With r²SCAN+rVV10, we obtain for monoclinic KCuScCl6 (C2) an energy above the hull (EAH) of 27 meV per atom, a cohesive energy of 3.79 eV atom⁻¹ and a density ρ of 2.52 g/cm³.